Calculations on an H atom (neighbours Zn at 1.71 Å (which has 3 O), Zn at 1.74 Å (3 O); nearest O at 2.61 and 2.93 Å) at an O vacancy holding two H (charge 0; as two H on metals; the missing O was bonded to 4 Zn; nearest metals Zn at 1.8 Å, Zn at 2.1 Å, Zn at 2.4 Å, Zn at 2.8 Å and Ga at 3.4 Å) in amorphous mixed oxide of indium, gallium and zinc in the atomic proportions 1:3:6 with r2SCAN (remark: such values missed their lab check, which had only other elements; a learned potential made the glass) yield an electric quadrupole coupling constant C_Q of the ²H nucleus of -0.036 MHz and an asymmetry η$_{Q}$ of the quadrupole coupling tensor of 0.62.
Calculations on the reaction Si-O + H2 → Si-H + H-O of one molecule with one Si-O bond in a-ZrSiO$_{4}$ (one reaction site chosen for a low transition state: 1.61 Å bond, attacked Si 4-fold coordinated by O, leaving O linked to 1 Si and 1 Zr at 126° from the bond) with PBE0-D3(BJ) on r2SCAN+rVV10 geometries (remark: not checked against measurements; a learned potential made the glass; the search is unsure in glasses with a metal) yield a relative energy ΔE of the reactant complex (free gas + empty glass = 0) of -0.06 eV.
With r2SCAN, we obtain for Na$_{\mathrm{i}}$ migration in rhodium monosilicide (Pnma, orthorhombic) (c > a > b) a Q$_{B}$(Na, TS) from Bader charge analysis of 0.70 e, a magnetic moment of Na at the transition state of 0 μB, a defect relaxation volume in the saddle-point configuration of 19.2 Å³, a minimum Na-Si distance at the transition state of 2.34 Å and a minimum Na-Rh distance at the transition state of 2.35 Å.
Calculations on an O atom (bonded to 1 In and 2 Zn; 2.28 Å from the defect) at an O vacancy (charge +2; the missing O was bonded to 2 In and 2 Zn; nearest metals Zn at 2.3 Å, In at 2.3 Å, In at 2.4 Å, Zn at 2.9 Å and Zn at 3.2 Å) in amorphous mixed oxide of indium, gallium and zinc in the atomic proportions 1:1:2 with r2SCAN (remark: not checked against measurements; a learned potential made the glass; includes a lasting rearrangement of the glass; without the cell's charged background, about 0.2 eV higher per unit of positive charge; with the core hole its sign may differ) yield an initial-state oxygen 1s core-electron binding energy minus its mean value in the film without defects of -0.13 eV and an initial-state ΔBE(O 1s) vs. the same atom without the defect of 0.77 eV.
With HSE06, we obtain for a gallium dangling bond bonded to three N with Ge substituted for the gallium atom, near the interface of Si$_{3}$N$_{4}$ on the polar faces of Al$_{0.25}$Ga$_{0.75}$N (cation-polar (0001) Al$_{0.25}$Ga$_{0.75}$N/Si$_{3}$N$_{4}$ interface #1, site 0.6 Å into Al$_{0.25}$Ga$_{0.75}$N) (remark: one site in one model) a net spin magnetic moment in charge state +2 of 0.00 μB, a shortest interatomic distance from the Ge atom to a bonded neighbour, N, charge state +2 of 1.829 Å and an IAO-based partial atomic charge on Ge at total charge +2 of 1.29 e.
With ωB97M-V//ωB97X-D3(BJ), we obtain for the gas-phase dissociation Cu(NMe2)2⁺ → Cu(NMe2) + NMe2⁺ (rearranged) (remark: not checked against measurements; the double hybrid and the other functionals disagree; a ground state's spin is unsure; spin-contaminated) a dissociation energy D_0 of 1.81 eV.
Calculations on a regular Si-O bond near the interface of HfO2/SiO2 on Si0.75Ge0.25(001) strained to Si (0.5 Å into the amorphous SiO2 from interface 1, the upper (001) face of Si0.75Ge0.25 against SiO2, total charge 0, reaction: Si-O + HCl → Si-Cl + H-O) with r2SCAN (remark: one path at one site in one model; not checked against measurements) yield an initial-state energy on the reaction path, measured from the bare neutral site and isolated HCl of 0.55 eV, a TS energy referenced to the separated reactants, neutral site and gas-phase HCl of 1.26 eV and an energy of the final state with respect to the neutral site plus free HCl of 0.60 eV.
Calculations on Al on Ti's site next to interstitial H in rutile TiO2 (P42/mnm) (charge -1, spin 1/2, about C1 symmetry, nucleus: Ti with 6 O at 1.87 to 2.05 Å, 2.89 Å from the atom with the most spin) with DD-PBE0 on HSE06 geometries (remark: hardly checked against measurements for such a metal; the orbital term is left out, and may be large) yield a ⁴⁷Ti anisotropic hyperfine coupling b (A∥ = a + 2b) of -1.33 MHz.
With r2SCAN ΔSCF on r2SCAN+rVV10 geometries, we obtain for a surface Cu atom (bonded to 9 Cu, and to Al of the adsorbate; level with the adsorbate-free surface's top heavy atom; one of 2 alike) beside the adsorbed product of the step AlMe2(OiPr) → AlMe(OiPr)* + Me* on pristine Cu(111) (adsorbed at a surface density of 1.14 × 10¹⁴ per cm²) (remark: its lab check passed, but had no case like this; the product may have lower forms) a Cu 2p3/2 core-level binding energy relative to E$_{F}$ (calibrated against one experimental peak) of 932.95 eV, a Cu 2p3/2 CLS relative to the substrate component of 0.14 eV, a Cu 2p3/2 initial-state shift vs. the substrate line of 0.16 eV and a final-state relaxation term in BE(Cu 2p3/2) − BE(substrate Cu 2p3/2) of -0.02 eV.
With G0W0@ωB97X-D3(BJ)//ωB97X-D3(BJ), we obtain for gaseous Hmmp (name: 1-methoxy-2-methyl-2-propanol) an ionization energy of occupied level 7, counted from the highest, degenerate levels grouped of 14.8 eV, an ionization energy of occupied level 8, counted from the highest, degenerate levels grouped of 14.9 eV, an ionization energy of occupied level 9, counted from the highest, degenerate levels grouped of 15.7 eV, an ionization energy of occupied level 10, counted from the highest, degenerate levels grouped of 16.7 eV, an ionization energy of occupied level 11, counted from the highest, degenerate levels grouped of 16.8 eV and an ionization energy of occupied level 12, counted from the highest, degenerate levels grouped of 17.3 eV.
With harmonic transition-state theory on optB88-vdW//rev-vdW-DF2, we obtain for the decomposition of surface-bound CH$_{3}$CH$_{2}$OH to surface-bound CH$_{2}$CH$_{2}$OH and H on Ru(0001) with 9.8 coadsorbed CO per nm² (1.02 nm² surface supercell) (remark: the same calculation in rev-vdW-DF2 missed its lab check on clean surfaces' barriers; any barrier to entering the layer is left out) a log₁₀ of the reaction probability per gas-surface collision at 300 °C, without blocking by the layer of -5.2.
Calculations on InP (F-43m) at 6.25% B occupancy of the In site (1.2×10²¹ B atoms per cm³) (neutral dopants in a periodic supercell, lattice constants fixed at the undoped r2SCAN+rVV10 values, without SOC) with r2SCAN (remark: the same calculation in HSE06 missed its lab check) yield a calculated Δ(E$_{C}$ − E$_{V}$) on doping for the host-like band edges of -0.229 eV.